When a (10-10)-oriented surface of hexagonal PbCdSe2 (space group P6_3mc) (film 7.3 angstroms in thickness) is calculated with rev-vdW-DF2, the electron affinity is 4.10 eV. We ran PBEsol on a slab model of the (001) surface of Ti4CSb2 (film thickness ~14 Å, plane indexed on the ordered lattice, Sc replacing the outermost Ti atoms) and found that its density of states within about 0.2 eV of the Fermi level is 0.759 states/eV per atom.